r²SCAN gives a Zn atom (bonded to 4 O; 3.05 Å from the defect) at an O vacancy (charge +2; the missing O was bonded to 3 In; nearest metals In at 2.4 Å, In at 2.5 Å, In at 3.0 Å, Zn at 3.1 Å and In at 3.2 Å) in amorphous InGaZnO_x (In/Ga/Zn molar ratio 3/1/1) (remark: not checked against measurements; a learned potential made the glass; without the cell's charged background, about 0.2 eV higher per unit of positive charge; with the core hole its sign may differ) a Zn 1s BE shift (initial state only) vs. mean Zn BE of the defect-free film of -0.25 eV and an initial-state ΔBE(Zn 1s) vs. the same atom without the defect of -0.07 eV. r²SCAN gives a Zn atom (bonded to 4 O; 2.67 Å from the defect) at interstitial H (charge +1; as a hydroxyl; nearest metals Ga at 2.3 Å, Zn at 2.4 Å, Zn at 2.5 Å, Zn at 2.7 Å and Ga at 2.9 Å) in amorphous InGaZnO_x (In/Ga/Zn molar ratio 1/3/2) (remark: not checked against measurements; a learned potential made the glass; includes a lasting rearrangement of the glass; without the cell's charged background, about 0.2 eV higher per unit of positive charge; with the core hole its sign may differ) a Zn 1s BE shift (initial state only) vs. mean Zn BE of the defect-free film of 0.43 eV and an initial-state ΔBE(Zn 1s) vs. the same atom without the defect of 0.18 eV. r²SCAN predicts that a Zn atom (bonded to 4 O and 1 H; to 5 O without the defect; 2.13 Å from the defect) at an O vacancy holding two H (charge 0; as two H on metals; the missing O was bonded to 1 In and 3 Zn; nearest metals In at 2.0 Å, Zn at 2.1 Å, Zn at 2.1 Å, Zn at 2.3 Å and In at 3.3 Å) in amorphous In-Zn oxide (In:Zn = 1:3) (remark: not checked against measurements; a learned potential made the glass; with the core hole its sign may differ) has a Zn 1s BE shift (initial state only) vs. mean Zn BE of the defect-free film of 0.06 eV and an initial-state ΔBE(Zn 1s) vs. the same atom without the defect of 0.42 eV. r²SCAN predicts that a Zn atom (bonded to 4 O; 3.66 Å from the defect) at an O vacancy holding one H (charge +1; as H on metal; the missing O was bonded to 2 Ga and 1 Zn; nearest metals Ga at 1.6 Å, Zn at 1.9 Å, Ga at 2.1 Å, Zn at 3.4 Å and Zn at 3.7 Å) in amorphous gallium zinc oxide with an atomic Ga:Zn ratio of 2:1 (remark: not checked against measurements; a learned potential made the glass; without the cell's charged background, about 0.2 eV higher per unit of positive charge; with the core hole its sign may differ) has a Zn 1s BE shift (initial state only) vs. mean Zn BE of the defect-free film of -0.21 eV and an initial-state ΔBE(Zn 1s) vs. the same atom without the defect of -0.20 eV. r²SCAN gives a Zn atom (bonded to 4 O; 3.78 Å from the defect) at an O vacancy holding one H (charge +1; as H on metal; the missing O was bonded to 1 Ga and 3 Zn; nearest metals Ga at 1.8 Å, Zn at 2.0 Å, Zn at 2.3 Å, Zn at 3.1 Å and Ga at 3.4 Å) in amorphous Ga-Zn oxide (Ga:Zn = 1:2) (remark: not checked against measurements; a learned potential made the glass; includes a lasting rearrangement of the glass; without the cell's charged background, about 0.2 eV higher per unit of positive charge; with the core hole its sign may differ) a Zn 1s BE shift (initial state only) vs. mean Zn BE of the defect-free film of -0.21 eV and an initial-state ΔBE(Zn 1s) vs. the same atom without the defect of -0.26 eV. r²SCAN predicts that a Zn atom (bonded to 4 O; 2.58 Å from the defect) at an O vacancy (charge +2; the missing O was bonded to 2 In and 2 Zn; nearest metals Zn at 1.8 Å, In at 2.6 Å, Zn at 2.6 Å, In at 2.7 Å and In at 3.4 Å) in amorphous InGaZnO_x (In/Ga/Zn molar ratio 2/1/3) (remark: not checked against measurements; a learned potential made the glass; includes a lasting rearrangement of the glass; without the cell's charged background, about 0.2 eV higher per unit of positive charge; with the core hole its sign may differ) has a Zn 1s BE shift (initial state only) vs. mean Zn BE of the defect-free film of -0.33 eV and an initial-state ΔBE(Zn 1s) vs. the same atom without the defect of -0.22 eV. r²SCAN gives a Zn atom (bonded to 4 O; 2.41 Å from the defect) at interstitial H (charge -1; as a hydroxyl; nearest metals Zn at 2.4 Å, Zn at 2.5 Å, Zn at 2.5 Å, Zn at 2.5 Å and In at 3.1 Å) in amorphous In-Zn oxide (In:Zn = 1:2) (remark: not checked against measurements; a learned potential made the glass; it may ionize in a larger cell; metals trap two of the electrons, and in HSE06 such forms are almost never as stable as charge +1; includes a lasting rearrangement of the glass; without the cell's charged background, about 0.2 eV higher per unit of positive charge; with the core hole its sign may differ) a Zn 1s BE shift (initial state only) vs. mean Zn BE of the defect-free film of -0.22 eV and an initial-state ΔBE(Zn 1s) vs. the same atom without the defect of 0.09 eV. r²SCAN predicts that a Zn atom (bonded to 4 O and 1 H; to 4 O without the defect; 1.87 Å from the defect) at an O vacancy holding one H (charge +1; as H on metal; the missing O was bonded to 2 Ga and 1 Zn; nearest metals Ga at 1.8 Å, Zn at 1.9 Å, Ga at 2.8 Å, Ga at 3.2 Å and In at 3.5 Å) in amorphous InGaZnO_x (In/Ga/Zn molar ratio 10/1/1) (remark: not checked against measurements; a learned potential made the glass; without the cell's charged background, about 0.2 eV higher per unit of positive charge; with the core hole its sign may differ) has a Zn 1s BE shift (initial state only) vs. mean Zn BE of the defect-free film of 0.35 eV and an initial-state ΔBE(Zn 1s) vs. the same atom without the defect of 0.29 eV. r²SCAN gives a Zn atom (bonded to 4 O; 3.16 Å from the defect) at interstitial H (charge -1; as H on metal; nearest metals Zn at 1.6 Å, Zn at 1.6 Å, Zn at 2.8 Å, Zn at 2.9 Å and Zn at 3.2 Å) in amorphous gallium zinc oxide with an atomic Ga:Zn ratio of 1:5 (remark: not checked against measurements; a learned potential made the glass; usually not the lowest form at this charge; includes a lasting rearrangement of the glass; without the cell's charged background, about 0.2 eV higher per unit of positive charge; with the core hole its sign may differ) a Zn 1s BE shift (initial state only) vs. mean Zn BE of the defect-free film of -0.18 eV and an initial-state ΔBE(Zn 1s) vs. the same atom without the defect of 0.02 eV. r²SCAN gives a Zn atom (bonded to 3 O; 3.54 Å from the defect) at an O vacancy with one H 4.0 Å away (charge -1; as H on metal; the missing O was bonded to 4 Zn; the metals nearest to the vacant site are In at 1.9 Å, Zn at 2.0 Å, Zn at 2.0 Å, Zn at 2.0 Å and In at 3.2 Å) in amorphous indium zinc oxide with an atomic In:Zn ratio of 1:5 (remark: not checked against measurements; a learned potential made the glass; it may ionize in a larger cell; metals trap two of the electrons, and in HSE06 such forms are almost never as stable as charge +1; without the cell's charged background, about 0.2 eV higher per unit of positive charge; with the core hole its sign may differ) a Zn 1s BE shift (initial state only) vs. mean Zn BE of the defect-free film of 0.92 eV and an initial-state ΔBE(Zn 1s) vs. the same atom without the defect of 0.07 eV. r²SCAN gives a Zn atom (bonded to 4 O; to 5 O without the defect; 2.39 Å from the defect) at an O vacancy (charge 0; the missing O was bonded to 2 Ga and 1 Zn; nearest metals Ga at 1.0 Å, Ga at 2.0 Å, Zn at 2.4 Å, Zn at 3.1 Å and Zn at 3.6 Å) in amorphous In-Ga-Zn oxide (In:Ga:Zn = 1:3:6) (remark: not checked against measurements; a learned potential made the glass; with the core hole its sign may differ) a Zn 1s BE shift (initial state only) vs. mean Zn BE of the defect-free film of 0.16 eV and an initial-state ΔBE(Zn 1s) vs. the same atom without the defect of 0.49 eV. r²SCAN predicts that a Zn atom (bonded to 4 O; 3.82 Å from the defect) at interstitial H (charge -1; as a hydroxyl; nearest metals Zn at 2.5 Å, Zn at 2.7 Å, Zn at 2.8 Å, Zn at 2.8 Å and Ga at 3.0 Å) in amorphous In-Ga-Zn oxide (In:Ga:Zn = 1:1:4) (remark: not checked against measurements; a learned potential made the glass; metals trap two of the electrons, and in HSE06 such forms are almost never as stable as charge +1; without the cell's charged background, about 0.2 eV higher per unit of positive charge; with the core hole its sign may differ) has a Zn 1s BE shift (initial state only) vs. mean Zn BE of the defect-free film of -0.04 eV and an initial-state ΔBE(Zn 1s) vs. the same atom without the defect of -0.01 eV.